Calculated properties

[B3LYP-D4/C-PCM] first intermediate in the aqueous cleavage of the Si-Si bond of SiH(OH)-SiH2 in the ring SiH(OH)(SiH2)3 (a cluster model of amorphous silicon) by F⁻, 3 further explicit waters, etchant at 1 mol/L, associative path; at this point: adduct: Si-Si distance (bond to the leaving group) = 2.571 Å, Si-F distance (new bond) = 1.760 Å, angle between the new bond and the bond to the leaving group = 176 degrees
[optB88-vdW//rev-vdW-DF2] c-C5(ads) → CCCCC(ads) on Rh(211), ring-C5: a ring of bare carbon atoms (remark: not checked against measurements; the surface itself rearranges): reaction energy (each species adsorbed separately) = -1.33 eV
[r2SCAN+rVV10] polar orthorhombic (Pca21) ZrO2 with Ti on 6.25% of the cation sites, (001) film at -2% biaxial strain, one quasi-random Zr30Ti2O64 cell (remark: not checked against measurements): mean static permittivity (at fixed strain) = 25.1, static permittivity normal to the film (at fixed strain) = 27.7, mean optical permittivity = 5.19, static permittivity along the long axis a (at fixed strain) = 21.5, static permittivity along b (at fixed strain) = 26.2, static permittivity along the polar axis c (at fixed strain) = 27.7
[scalar-relativistic r2SCAN] isolated neutral Al–Pt atom pair, lowest electronic state found, positive when Pt carries the partial positive charge: dipole moment (1.2 Å apart) = -0.70 D, dipole moment (1.3 Å apart) = -1.08 D, dipole moment (1.4 Å apart) = -1.11 D, dipole moment (1.5 Å apart) = -1.05 D, dipole moment (1.6 Å apart) = -1.00 D, dipole moment (1.8 Å apart) = -1.00 D
[PBEsol on HSE06 geometries] c-elemental silicon, C interstitial, charge -1, spin 1/2, about Cs symmetry, nucleus: Si with 1 C at 1.76 Å and 2 Si at 2.28 Å, with the most spin (remark: the isotropic part lacks core polarization): isotropic ²⁹Si hyperfine coupling a = -81.2 MHz, axial ²⁹Si hyperfine coupling b (A∥ = a + 2b) = -29.8 MHz
[r2SCAN+rVV10] FE Hf0.5Zr0.5O2(001) (Pca2_1) between Si-terminated WSi2(001) plates with no voltage across them, 8 cation planes thick, ordered alloy, tetragonal WSi2 strained to fit the film, abrupt single-domain model, polarization counted from cubic fluorite, at the interface that the polarization points toward (remark: not checked against measurements; the film reconstructed here): areal density of contacts from the film's Hf to the electrode's W = 5.7 per nm², shortest length of contacts from the film's Hf to the electrode's W = 3.75 Å, mean length of contacts from the film's Hf to the electrode's W = 3.90 Å
[harmonic transition-state theory on r2SCAN+rVV10//rev-vdW-DF2] conversion of adsorbed AlH(CH3)2 and adsorbed ScI3 into adsorbed AlH(CH3)2I and adsorbed ScI2 on Al/Sc-terminated Al3Sc(111) (remark: the same calculation in rev-vdW-DF2 missed its lab check on barriers; the saddle is only one stage's, and another may be higher; DFT didn't follow the whole path): log10 of the forward rate constant in s⁻¹ (200 °C, per site at unit coverages) = 2.1, log10 of the forward rate constant in s⁻¹ (300 °C, per site at unit coverages) = 4.1, log10 of the forward rate constant in s⁻¹ (400 °C, per site at unit coverages) = 5.5, log10 of the backward rate constant in s⁻¹ (300 °C, per site at unit coverages) = 13.1
[transition-state theory on ωB97M(2)//PBE0-D3(BJ)] gas-phase reaction InCp + NH3 → In(NH2) + CpH (remark: not checked against measurements; the saddle lies below the separated products; the barrier from the reactants' complex may be much higher): log10 of the rate per molecule in s⁻¹ under 100 Pa of the co-reactant (200 °C) = -10.1, log10 of the rate per molecule in s⁻¹ under 100 Pa of the co-reactant (300 °C) = -7.8, log10 of the rate per molecule in s⁻¹ under 100 Pa of the co-reactant (400 °C) = -6.2
[RPBE//rev-vdW-DF2] dissociation of adsorbed O2 into 2 O adatoms on Ir(111) at an acetylacetonate coverage of 1.9 nm⁻², 1.61 nm² cell, acac: acetylacetonate (remark: the barrier may be too high, as the path starts above the reactants' lowest state; the clean surface's cell may differ in width; the top lies below the separated reactants or products): energy of the transition state less that on the clean surface, both relative to the gas = -0.18 eV
[a collision-limit estimate on r2SCAN-D4//PBE0-D3(BJ) with Lindemann falloff] gas-phase reaction ZrI3 → ZrI2 + I (remark: not checked against measurements; a ground state's spin is unsure): log10 of an upper bound on the rate constant in s⁻¹ (300 °C, in 100 Pa of N2) = -18.8
[rev-vdW-DF2] pristine (0001) facet of Ru, ordered monolayer of the phosphonic acid C8H19O3P (R-PO(OH)2 → RPO3H* + ½ H2, R = octyl), 3.17 molecules/nm², 1 per cell (remark: this kind of calculation missed its lab check; such tilts were far too large): tilt of the tails from the surface normal = 54 degrees
[rev-vdW-DF2] the reaction Mo((CH3)3CN)* → Mo* + (CH3)3CN* on Mo(321) (remark: this method missed its lab check): activation barrier from the adsorbed reactant = 0.64 eV
[HSEsol] θ-aluminum(III) oxide (space group C2/m), H-Mg pair (H_i–Mg_Al), most stable configuration of each charge state (remark: the pair may not be bound; not checked against measurements): relaxation volume (charge -2, Fermi level at the valence band top) = 11.1 Å³, relaxation volume (charge -2, Fermi level at the conduction band bottom) = -3.2 Å³, slope of the formation energy with tensile biaxial strain in the (001) plane (charge -2, Fermi level at the valence band top) = -195 meV/%, slope of the formation energy with tensile strain under uniaxial stress along [100] (charge -2, Fermi level at the valence band top) = -73 meV/%
[transition-state theory on r2SCAN+rVV10] clean (111) surface of copper, tricarbonyl(trimethylenemethane)ruthenium adsorbed on a full inhibitor layer of ethanethiol (bound by EtSH → C2H5S* + ½ H2; 6.1 per nm²), less one molecule per cell,, surface cell area 1.48 nm² (remark: not checked against measurements; with estimated vibrations): log10 of the rate constant of molecular desorption in s⁻¹ (150 °C) = 12.6
[rev-vdW-DF2 with HSE06 band edges] indium monoantimonide-I, substitutional B impurity at the Sb site, Δμi = 0 for all elements, relative to the elemental phases (remark: an unsure finite-size correction; not checked against measurements): formation energy with Fermi level in mid gap = 2.44 eV, most stable charge with Fermi level in mid gap = -2 e
[HSE] an O vacancy with added 2 H near the interface of amorphous SiO2 on amorphous InGaZnO4, 0.8 Å into the amorphous InGaZnO4 from interface 1 (remark: one site in one model; a lower structure may be missing; the passivant doesn't stay bonded at the defect; not checked against measurements): binding energy (positive if bound) relative to 2 free H atoms (charge +2 before and after) = 5.88 eV
[transition-state theory on RPBE//r2SCAN+rVV10] Pt(111) with 0.9 Br per nm² on its terrace, etch step *Pt + *Br → PtBr(g) (the Pt is an adatom, and takes Br from the terrace), 1.07 nm² cell (remark: not checked against measurements; another form of the site takes a further ligand with no barrier; its electronic state is in doubt; the products lie above the transition state; the saddle may be that of another motion): log10 of the rate constant of crossing the barrier in s⁻¹ (25 °C) = 11.6, log10 of the rate constant of crossing the barrier in s⁻¹ (250 °C) = 12.1, log10 of the rate constant of crossing the barrier in s⁻¹ (600 °C) = 12.3
[optB88-vdW//rev-vdW-DF2] the reaction Co(C2H4)Cl* → CoCl* + C2H4* on Al/Co-terminated CoAl(110) (remark: the same calculation in rev-vdW-DF2 missed its lab check): activation barrier from the adsorbed reactant = 0.39 eV
[r²SCAN] amorphous indium gallium oxide with an atomic In:Ga ratio of 1:1, H atom (neighbours In at 1.85 Å (which has 4 O), In at 1.94 Å (4 O); nearest O at 2.70 and 2.71 Å) at an O vacancy holding one H (charge 0; as H on metal; the missing O was bonded to 3 In; nearest metals In at 1.9 Å, In at 2.1 Å, Ga at 3.2 Å, In at 3.3 Å and In at 3.5 Å) (remark: not checked against measurements; a learned potential made the glass; it may ionize in a larger cell; this form is never the stable one in HSE06): isotropic ¹H hyperfine coupling = 7.7 MHz, principal ¹H hyperfine value (smallest in size) = 6.8 MHz, principal ¹H hyperfine value (middle in size) = 7.1 MHz, principal ¹H hyperfine value (largest in size) = 9.1 MHz
[r2SCAN + T-matrix and Boltzmann transport] zinc-blende gallium monoarsenide (space group F-43m), substitutional C impurity at the Ga site, q = +1, defect density 1×10²⁰ cm⁻³, without phonon-carrier scattering (remark: this method missed its lab check on dopants that give free carriers): lattice thermal conductivity at 300 K (with only the defect's mass change) = 35.3 W/(m K)
[r2SCAN on r2SCAN+rVV10 geometries] amorphous SiOCN with 11% H (modelled as Si40O40N18C10H14), one H2 molecule, at one cell's lowest site, centred 2.55 Å from the nearest atom of the undisturbed glass, closest contact H to H 2.40 Å (remark: not checked against measurements; the glass is a bond-switching model): solution energy (from the free gas, negative if bound) = -0.05 eV
[HSE06 on r2SCAN geometries] amorphous In-Ga-Zn-O (In:Ga:Zn = 5:1:6), Zn atom (bonded to 4 O; 3.18 Å from the defect) at interstitial H (charge -1; as H on metal; nearest metals Zn at 1.7 Å, Zn at 1.8 Å, Zn at 2.7 Å, Zn at 3.1 Å and Zn at 3.2 Å) (remark: such values missed their lab check; a learned potential made the glass; usually not the lowest form at this charge): quadrupole coupling C_Q of ⁶⁷Zn = -22.0 MHz
[HSE06 on r2SCAN geometries] amorphous indium gallium oxide with an atomic In:Ga ratio of 2:1, Ga atom (bonded to 4 O; 3.36 Å from the defect) at an O vacancy holding one H (charge +1; as H on metal; the missing O was bonded to 1 In and 2 Ga; nearest metals Ga at 2.1 Å, Ga at 2.5 Å, In at 3.1 Å, Ga at 3.2 Å and Ga at 3.6 Å) (remark: such values missed their lab check; a learned potential made the glass; the sign means little, as η is near 1): quadrupole coupling C_Q of ⁷¹Ga = 17.8 MHz
[transition-state theory on ωB97M-V//r2SCAN+rVV10] a-SiO2 (4.1 OH/nm²), reaction O-H* + HfCl4 → O-HfCl3* + HCl at a full inhibitor layer of bis(dimethylamino)dimethylsilane (bound by SiMe2(NMe2)2 + H* → SiC4H12N* + C2H7N; 2.1 per nm²), less one molecule per cell,, in-plane cell area 1.45 nm², pressure of the gas 10 Pa (remark: not checked against measurements; an unconfirmed saddle; one patch of a glass that a learned potential made; the reference layer relaxed to a lower form; the slab has a lower form; with estimated vibrations): Arrhenius activation energy of the reaction from the adsorbed state (250 °C) = 0.72 eV, log10 of the rate constant of the reaction from the adsorbed state in s⁻¹ (250 °C) = 6.2, log10 of the reaction probability per collision (250 °C) = 0.0